First-principles data

| crystal | space group | functional | result |
|---|---|---|---|
| rhombohedral Y8C3OSe3 | R-3m | r2SCAN meta-GGA | mean net atomic charge of Y from Bader analysis 1.70 e; mean net atomic charge of C from Bader analysis -2.50 e; mean net atomic charge of O from Bader analysis -1.55 e; mean net atomic charge of Se from Bader analysis -1.52 e |
| orthorhombic Ti4CuO2 | Cmcm | r2SCAN meta-GGA | mean net atomic charge of Ti from Bader analysis 1.21 e; mean net atomic charge of Cu from Bader analysis -1.79 e; mean net atomic charge of O from Bader analysis -1.52 e |
| hexagonal Pd2As | - | r2SCAN meta-GGA | mean net atomic charge of Pd from Bader analysis -0.03 e; mean net atomic charge of As from Bader analysis 0.07 e |
| monoclinic BiCo3O8 | C2/m | r2SCAN+U | mean net atomic charge of Bi from Bader analysis 2.45 e; mean net atomic charge of Co from Bader analysis 1.61 e; mean net atomic charge of O from Bader analysis -0.91 e |
| rhombohedral Ce7BBr12 | R-3 | r2SCAN+U | mean net atomic charge of Ce from Bader analysis 1.60 e; mean net atomic charge of B from Bader analysis -2.29 e; mean net atomic charge of Br from Bader analysis -0.74 e |
| orthorhombic Mg5PdAg6 | Immm | r2SCAN meta-GGA | mean net atomic charge of Mg from Bader analysis 1.55 e; mean net atomic charge of Pd from Bader analysis -0.79 e; mean net atomic charge of Ag from Bader analysis -1.16 e |
| tetragonal RuPt3 | P4/mmm | r2SCAN meta-GGA | mean net atomic charge of Ru from Bader analysis 0.43 e; mean net atomic charge of Pt from Bader analysis -0.14 e |
| rhombohedral Na2BiInI6 | R3 | r2SCAN+rVV10 | mean net atomic charge of Na from Bader analysis 0.87 e; mean net atomic charge of Bi from Bader analysis 1.20 e; mean net atomic charge of In from Bader analysis 0.66 e; mean net atomic charge of I from Bader analysis -0.60 e |
| hexagonal YAu2Al3 | P6/mmm | r2SCAN meta-GGA | mean net atomic charge of Y from Bader analysis 1.74 e; mean net atomic charge of Au from Bader analysis -2.58 e; mean net atomic charge of Al from Bader analysis 1.14 e |
| Ba2AgAu3As4 | P-4m2 | r2SCAN meta-GGA | mean net atomic charge of Ba from Bader analysis 1.37 e; mean net atomic charge of Ag from Bader analysis 0.04 e; mean net atomic charge of Au from Bader analysis -0.48 e; mean net atomic charge of As from Bader analysis -0.33 e |
| orthorhombic RbCuZrTe2S | Cmcm | r2SCAN+rVV10 | mean net atomic charge of Rb from Bader analysis 0.79 e; mean net atomic charge of Cu from Bader analysis 0.32 e; mean net atomic charge of Zr from Bader analysis 1.91 e; mean net atomic charge of Te from Bader analysis -0.93 e; mean net atomic charge of S from Bader analysis -1.16 e |
| monoclinic VO(H2PO2)2·H2O | C2/c | r2SCAN+U+rVV10 | mean net atomic charge of V from Bader analysis 2.17 e; mean net atomic charge of H from Bader analysis -0.15 e; mean net atomic charge of P from Bader analysis 3.42 e; mean net atomic charge of O from Bader analysis -1.35 e |
| monoclinic MnNbOF5·4H2O | P21 | r2SCAN+U+rVV10 | mean net atomic charge of Mn from Bader analysis 1.63 e; mean net atomic charge of Nb from Bader analysis 3.01 e; mean net atomic charge of O from Bader analysis -1.20 e; mean net atomic charge of H from Bader analysis 0.63 e; mean net atomic charge of F from Bader analysis -0.74 e |
| triclinic Ag2Cl13 | P-1 | r2SCAN+rVV10 | mean net atomic charge of Ag from Bader analysis 0.87 e; mean net atomic charge of Cl from Bader analysis -0.13 e |
| tetragonal Sr2Ni4ZnSb3 | P-4m2 | r2SCAN meta-GGA | mean net atomic charge of Sr from Bader analysis 1.37 e; mean net atomic charge of Ni from Bader analysis -0.38 e; mean net atomic charge of Zn from Bader analysis 0.08 e; mean net atomic charge of Sb from Bader analysis -0.44 e |
| cubic Na2Mg2F7 | Fd-3m | r2SCAN meta-GGA | mean net atomic charge of Na from Bader analysis 0.91 e; mean net atomic charge of Mg from Bader analysis 1.79 e; mean net atomic charge of F from Bader analysis -0.77 e |
| HfTiNb | C2/m | r2SCAN meta-GGA | mean net atomic charge of Hf from Bader analysis 0.32 e; mean net atomic charge of Ti from Bader analysis 0.42 e; mean net atomic charge of Nb from Bader analysis -0.73 e |
| tetragonal SrCa8Mg4 | I4/mmm | r2SCAN meta-GGA | mean net atomic charge of Sr from Bader analysis 1.15 e; mean net atomic charge of Ca from Bader analysis 0.92 e; mean net atomic charge of Mg from Bader analysis -2.12 e |
| tetragonal Ho2BiO2 | I4/mmm | r2SCAN meta-GGA | mean net atomic charge of Ho from Bader analysis 2.02 e; mean net atomic charge of Bi from Bader analysis -1.23 e; mean net atomic charge of O from Bader analysis -1.41 e |
| tetragonal La2NiAu3Al4 | P-4m2 | r2SCAN meta-GGA | mean net atomic charge of La from Bader analysis 1.59 e; mean net atomic charge of Ni from Bader analysis -1.19 e; mean net atomic charge of Au from Bader analysis -2.68 e; mean net atomic charge of Al from Bader analysis 1.51 e |
| trigonal MgPtIrO6 | P-31c | r2SCAN meta-GGA | mean net atomic charge of Mg from Bader analysis 1.78 e; mean net atomic charge of Pt from Bader analysis 1.70 e; mean net atomic charge of Ir from Bader analysis 2.22 e; mean net atomic charge of O from Bader analysis -0.95 e |
| monoclinic CaAuSi2 | P21/m | r2SCAN meta-GGA | mean net atomic charge of Ca from Bader analysis 1.41 e; mean net atomic charge of Au from Bader analysis -1.09 e; mean net atomic charge of Si from Bader analysis -0.16 e |
| orthorhombic Sr3Fe2CmO8 | Amm2 | r2SCAN+U | mean net atomic charge of Sr from Bader analysis 1.59 e; mean net atomic charge of Fe from Bader analysis 1.92 e; ⟨q_Bader⟩(Cm) 2.08 e; mean net atomic charge of O from Bader analysis -1.34 e |
| monoclinic AuAs2Te | P2/m | r2SCAN meta-GGA | mean net atomic charge of Au from Bader analysis -0.25 e; mean net atomic charge of As from Bader analysis 0.03 e; mean net atomic charge of Te from Bader analysis 0.18 e |
| triclinic CsAuSiH6 | P1 | r2SCAN meta-GGA | mean net atomic charge of Cs from Bader analysis 0.85 e; mean net atomic charge of Au from Bader analysis -0.20 e; mean net atomic charge of Si from Bader analysis 2.76 e; mean net atomic charge of H from Bader analysis -0.57 e |
| SrCmI4 | C2/c | r2SCAN+rVV10 | mean net atomic charge of Sr from Bader analysis 1.56 e; ⟨q_Bader⟩(Cm) 1.33 e; mean net atomic charge of I from Bader analysis -0.72 e |
| monoclinic HfZr2Co4As4 | Pm | r2SCAN meta-GGA | mean net atomic charge of Hf from Bader analysis 1.64 e; mean net atomic charge of Zr from Bader analysis 1.57 e; mean net atomic charge of Co from Bader analysis -0.16 e; mean net atomic charge of As from Bader analysis -1.04 e |
| tetragonal BaRh2SnAs | I4mm | r2SCAN meta-GGA | mean net atomic charge of Ba from Bader analysis 1.30 e; mean net atomic charge of Rh from Bader analysis -0.45 e; mean net atomic charge of Sn from Bader analysis -0.01 e; mean net atomic charge of As from Bader analysis -0.38 e |
| tetragonal Cs4Sn3Br10 | I4/mmm | r2SCAN+rVV10 | mean net atomic charge of Cs from Bader analysis 0.88 e; mean net atomic charge of Sn from Bader analysis 1.17 e; mean net atomic charge of Br from Bader analysis -0.70 e |
| SrLa8Co4 | I4/m | r2SCAN meta-GGA | mean net atomic charge of Sr from Bader analysis 0.58 e; mean net atomic charge of La from Bader analysis 0.73 e; mean net atomic charge of Co from Bader analysis -1.60 e |
| CrNi4 | I4/m | r2SCAN meta-GGA | mean net atomic charge of Cr from Bader analysis 0.85 e; mean net atomic charge of Ni from Bader analysis -0.21 e |
| trigonal NaCaAlF6 | P321 | r2SCAN meta-GGA | mean net atomic charge of Na from Bader analysis 0.91 e; mean net atomic charge of Ca from Bader analysis 1.71 e; mean net atomic charge of Al from Bader analysis 2.64 e; mean net atomic charge of F from Bader analysis -0.88 e |